Relaxed structures from a DFT study of the etch step *WOF2 + *F → WOF3(g) (the W is an adatom, and takes F from the terrace) on W(110) with 0.9 F per nm² on its terrace

They can include metastable forms and reference structures, such as a clean host or a free molecule. Learned potentials proposed many of the starting structures, and made any amorphous part.

A slab (F3OW65), relaxed in r2SCAN+rVV10 with the first 32 atoms held:
69
Lattice="10.9511 0 0 -3.6504 10.3248 0 0 0 22.5" pbc="T T F"
W 0.913 1.291 6
W 3.65 1.291 6
W 6.388 1.291 6
W 9.126 1.291 6
W 0 3.872 6
W 2.738 3.872 6
W 5.475 3.872 6
W 8.213 3.872 6
W -0.913 6.453 6
W 1.825 6.453 6
W 4.563 6.453 6
W 7.301 6.453 6
W -1.825 9.034 6
W 0.913 9.034 6
W 3.65 9.034 6
W 6.388 9.034 6
W 0 0 8.235
W 2.738 0 8.235
W 5.476 0 8.235
W 8.213 0 8.235
W -0.913 2.581 8.235
W 1.825 2.581 8.235
W 4.563 2.581 8.235
W 7.301 2.581 8.235
W -1.825 5.162 8.235
W 0.913 5.162 8.235
W 3.65 5.162 8.235
W 6.388 5.162 8.235
W -2.738 7.744 8.235
W 0 7.744 8.235
W 2.738 7.744 8.235
W 5.475 7.744 8.235
W 0.896 1.265 10.441
W 4.594 6.476 10.438
W 3.638 1.286 10.469
W 6.372 1.302 10.499
W 9.107 1.295 10.476
W -0.002 3.861 10.464
W 2.725 3.877 10.472
W 5.473 3.878 10.506
W 8.198 3.875 10.492
W -0.888 6.434 10.499
W 1.837 6.453 10.479
W 7.307 6.458 10.472
W -1.821 9.026 10.476
W 0.911 9.029 10.475
W 3.647 9.043 10.476
W 6.385 9.037 10.481
W -0.004 0.01 12.615
W 8.196 0.026 12.64
W 1.795 2.537 12.614
W 10.022 2.596 12.613
W -1.782 5.178 12.61
W 3.687 5.205 12.616
W -2.736 7.743 12.632
W 5.488 7.729 12.612
W 0.002 7.751 12.646
W 2.74 7.768 12.623
W -0.907 10.293 12.627
W 1.821 10.309 12.635
W 7.33 2.571 12.702
W 6.38 5.188 12.706
W 4.477 2.53 12.76
W 0.918 5.154 12.916
F 6.817 3.886 14.292
W 2.802 3.982 14.662
F 4.391 2.621 14.833
O 1.22 4.953 14.823
F 3.307 4.232 16.466

A slab (F3OW65), relaxed in r2SCAN+rVV10 with the first 32 atoms held:
69
Lattice="10.9511 0 0 -3.6504 10.3248 0 0 0 22.5" pbc="T T F"
W 0.913 1.291 6
W 3.65 1.291 6
W 6.388 1.291 6
W 9.126 1.291 6
W 0 3.872 6
W 2.738 3.872 6
W 5.475 3.872 6
W 8.213 3.872 6
W -0.913 6.453 6
W 1.825 6.453 6
W 4.563 6.453 6
W 7.301 6.453 6
W -1.825 9.034 6
W 0.913 9.034 6
W 3.65 9.034 6
W 6.388 9.034 6
W 0 0 8.235
W 2.738 0 8.235
W 5.476 0 8.235
W 8.213 0 8.235
W -0.913 2.581 8.235
W 1.825 2.581 8.235
W 4.563 2.581 8.235
W 7.301 2.581 8.235
W -1.825 5.162 8.235
W 0.913 5.162 8.235
W 3.65 5.162 8.235
W 6.388 5.162 8.235
W -2.738 7.744 8.235
W 0 7.744 8.235
W 2.738 7.744 8.235
W 5.475 7.744 8.235
W 6.407 9.065 10.433
W 0.92 1.291 10.486
W 3.644 1.29 10.484
W 6.386 1.286 10.476
W 9.119 1.301 10.477
W 0.001 3.875 10.491
W 2.717 3.858 10.48
W 5.471 3.867 10.466
W 8.197 3.882 10.468
W 4.561 6.443 10.482
W -0.909 6.452 10.467
W 1.824 6.458 10.504
W 7.291 6.463 10.478
W -1.814 9.033 10.476
W 0.922 9.024 10.487
W 3.661 9.034 10.49
W 2.732 0.018 12.648
W 4.563 2.583 12.632
W 7.276 2.576 12.629
W 9.981 2.551 12.611
W 3.7 5.132 12.61
W 9.122 5.153 12.615
W -2.709 7.749 12.631
W -0.005 7.722 12.639
W 5.525 7.81 12.642
W 1.824 10.291 12.642
W 7.298 10.324 12.609
W 8.193 0.014 12.65
W 1.85 2.569 12.697
W 0.823 5.133 12.682
W 6.402 5.155 12.745
W 2.723 7.739 12.758
F 1.367 3.883 14.306
O 2.992 6.427 14.353
W 4.831 6.565 14.676
F 6.358 5.312 14.93
F 5.315 7.285 16.343

A slab (F3OW65), relaxed in r2SCAN+rVV10 with the first 32 atoms held:
69
Lattice="10.9511 0 0 -3.6504 10.3248 0 0 0 22.5" pbc="T T F"
W 0.913 1.291 6
W 3.65 1.291 6
W 6.388 1.291 6
W 9.126 1.291 6
W 0 3.872 6
W 2.738 3.872 6
W 5.475 3.872 6
W 8.213 3.872 6
W -0.913 6.453 6
W 1.825 6.453 6
W 4.563 6.453 6
W 7.301 6.453 6
W -1.825 9.034 6
W 0.913 9.034 6
W 3.65 9.034 6
W 6.388 9.034 6
W 0 0 8.235
W 2.738 0 8.235
W 5.476 0 8.235
W 8.213 0 8.235
W -0.913 2.581 8.235
W 1.825 2.581 8.235
W 4.563 2.581 8.235
W 7.301 2.581 8.235
W -1.825 5.162 8.235
W 0.913 5.162 8.235
W 3.65 5.162 8.235
W 6.388 5.162 8.235
W -2.738 7.744 8.235
W 0 7.744 8.235
W 2.738 7.744 8.235
W 5.475 7.744 8.235
W 0.887 1.27 10.445
W 4.586 6.482 10.432
W 3.64 1.296 10.478
W 6.368 1.304 10.491
W 9.121 1.284 10.474
W -0.005 3.865 10.509
W 2.733 3.874 10.473
W 5.47 3.884 10.466
W 8.223 3.87 10.493
W -0.892 6.436 10.507
W 7.32 6.448 10.472
W 1.839 6.462 10.468
W -1.822 9.026 10.474
W 0.911 9.039 10.474
W 3.646 9.044 10.477
W 6.393 9.032 10.48
W 10.943 0.015 12.618
W 1.807 2.526 12.617
W 7.244 2.558 12.606
W 6.413 5.147 12.626
W 3.689 5.199 12.617
W -2.722 7.721 12.64
W 5.481 7.737 12.608
W 0.003 7.757 12.641
W 2.733 7.769 12.618
W -0.914 10.299 12.63
W 1.818 10.313 12.639
W 4.56 10.322 12.63
W 10.049 2.547 12.692
W 9.083 5.176 12.707
W 4.538 2.587 12.795
W 0.976 5.225 12.867
F -1.338 3.835 14.279
W 2.754 3.976 14.661
O 1.183 4.971 14.778
F 4.345 2.626 14.868
F 3.178 4.175 16.493

A slab (F3OW65), relaxed in r2SCAN+rVV10 with the first 32 atoms held:
69
Lattice="10.9511 0 0 -3.6504 10.3248 0 0 0 22.5" pbc="T T F"
W 0.913 1.291 6
W 3.65 1.291 6
W 6.388 1.291 6
W 9.126 1.291 6
W 0 3.872 6
W 2.738 3.872 6
W 5.475 3.872 6
W 8.213 3.872 6
W -0.913 6.453 6
W 1.825 6.453 6
W 4.563 6.453 6
W 7.301 6.453 6
W -1.825 9.034 6
W 0.913 9.034 6
W 3.65 9.034 6
W 6.388 9.034 6
W 0 0 8.235
W 2.738 0 8.235
W 5.476 0 8.235
W 8.213 0 8.235
W -0.913 2.581 8.235
W 1.825 2.581 8.235
W 4.563 2.581 8.235
W 7.301 2.581 8.235
W -1.825 5.162 8.235
W 0.913 5.162 8.235
W 3.65 5.162 8.235
W 6.388 5.162 8.235
W -2.738 7.744 8.235
W 0 7.744 8.235
W 2.738 7.744 8.235
W 5.475 7.744 8.235
W 0.898 1.27 10.448
W 4.584 6.483 10.436
W 3.635 1.307 10.493
W 6.372 1.301 10.485
W 9.117 1.291 10.473
W 0.02 3.863 10.493
W 2.732 3.864 10.478
W 5.472 3.878 10.482
W 8.217 3.873 10.474
W -0.897 6.442 10.484
W 7.31 6.449 10.476
W 1.832 6.451 10.482
W -1.822 9.026 10.473
W 0.912 9.038 10.474
W 3.644 9.041 10.476
W 6.39 9.036 10.481
W 5.47 0.009 12.637
W 8.201 0.001 12.64
W 7.299 2.588 12.632
W 10.014 2.568 12.621
W -1.814 5.16 12.637
W 3.671 5.192 12.626
W 6.406 5.17 12.634
W -2.733 7.732 12.64
W 0.007 7.744 12.632
W 5.469 7.735 12.617
W 2.739 7.763 12.634
W -0.917 10.297 12.621
W 7.284 10.301 12.61
W 1.78 2.517 12.729
W 4.594 2.597 12.758
W 0.918 5.196 12.758
O 1.847 2.612 14.689
W 2.912 4.117 14.811
F 4.445 2.835 14.946
F 1.192 5.135 14.946
F 3.643 5.151 16.18

A slab (F3OW65), relaxed in r2SCAN+rVV10 with the first 32 atoms held:
69
Lattice="10.9511 0 0 -3.6504 10.3248 0 0 0 22.5" pbc="T T F"
W 0.913 1.291 6
W 3.65 1.291 6
W 6.388 1.291 6
W 9.126 1.291 6
W 0 3.872 6
W 2.738 3.872 6
W 5.475 3.872 6
W 8.213 3.872 6
W -0.913 6.453 6
W 1.825 6.453 6
W 4.563 6.453 6
W 7.301 6.453 6
W -1.825 9.034 6
W 0.913 9.034 6
W 3.65 9.034 6
W 6.388 9.034 6
W 0 0 8.235
W 2.738 0 8.235
W 5.476 0 8.235
W 8.213 0 8.235
W -0.913 2.581 8.235
W 1.825 2.581 8.235
W 4.563 2.581 8.235
W 7.301 2.581 8.235
W -1.825 5.162 8.235
W 0.913 5.162 8.235
W 3.65 5.162 8.235
W 6.388 5.162 8.235
W -2.738 7.744 8.235
W 0 7.744 8.235
W 2.738 7.744 8.235
W 5.475 7.744 8.235
W -0.024 3.843 10.427
W 0.92 1.282 10.477
W 3.651 1.288 10.47
W 6.384 1.3 10.474
W 9.122 1.286 10.483
W 2.733 3.873 10.48
W 5.454 3.891 10.493
W 8.203 3.876 10.476
W -0.907 6.449 10.482
W 1.842 6.458 10.486
W 4.555 6.46 10.485
W 7.302 6.451 10.472
W -1.805 9.022 10.489
W 0.92 9.022 10.49
W 3.658 9.049 10.456
W 6.399 9.035 10.476
W 0.01 0 12.639
W 5.473 0.037 12.616
W 8.227 0.021 12.616
W -0.909 2.589 12.612
W 1.826 2.564 12.624
W 4.555 2.588 12.637
W 7.3 2.591 12.64
W 0.891 5.137 12.599
W 6.392 5.171 12.643
W 9.11 5.159 12.633
W -2.727 7.735 12.637
W 5.506 7.752 12.611
W -0.901 10.322 12.639
W 2.781 7.817 12.665
W -0.027 7.743 12.791
W 3.662 5.132 12.886
F 2.709 7.809 14.748
O 3.352 5.319 14.849
W 1.671 6.072 14.802
F 0.256 7.556 14.941
F 0.68 5.007 15.948

A slab (F3OW65), relaxed in r2SCAN+rVV10 with the first 32 atoms held:
69
Lattice="10.9511 0 0 -3.6504 10.3248 0 0 0 22.5" pbc="T T F"
W 0.913 1.291 6
W 3.65 1.291 6
W 6.388 1.291 6
W 9.126 1.291 6
W 0 3.872 6
W 2.738 3.872 6
W 5.475 3.872 6
W 8.213 3.872 6
W -0.913 6.453 6
W 1.825 6.453 6
W 4.563 6.453 6
W 7.301 6.453 6
W -1.825 9.034 6
W 0.913 9.034 6
W 3.65 9.034 6
W 6.388 9.034 6
W 0 0 8.235
W 2.738 0 8.235
W 5.476 0 8.235
W 8.213 0 8.235
W -0.913 2.581 8.235
W 1.825 2.581 8.235
W 4.563 2.581 8.235
W 7.301 2.581 8.235
W -1.825 5.162 8.235
W 0.913 5.162 8.235
W 3.65 5.162 8.235
W 6.388 5.162 8.235
W -2.738 7.744 8.235
W 0 7.744 8.235
W 2.738 7.744 8.235
W 5.475 7.744 8.235
W 0.918 1.278 10.475
W 3.653 1.288 10.47
W 6.379 1.303 10.468
W 9.124 1.292 10.483
W -0.02 3.853 10.453
W 2.719 3.875 10.486
W 5.449 3.891 10.484
W 8.198 3.876 10.468
W -0.895 6.44 10.489
W 1.841 6.442 10.492
W 4.553 6.47 10.485
W 7.304 6.451 10.47
W -1.81 9.024 10.477
W 0.93 9.022 10.489
W 6.402 9.033 10.475
W 3.661 9.059 10.453
W 5.464 0.047 12.627
W 8.225 0.02 12.602
W 1.827 2.534 12.606
W 4.557 2.581 12.633
W 7.288 2.59 12.633
W 10.024 2.564 12.601
W 6.385 5.168 12.633
W 9.078 5.157 12.627
W -2.709 7.739 12.634
W 5.52 7.758 12.606
W -3.639 10.317 12.637
W -0.899 10.298 12.634
W 0.84 5.096 12.719
W 0.034 7.719 12.682
W 2.776 7.835 12.72
W 3.661 5.155 12.829
O 3.429 5.316 14.796
W 1.927 6.379 14.766
F 0.773 4.747 14.877
F 3.083 8.008 14.877
F 0.705 7.243 15.91
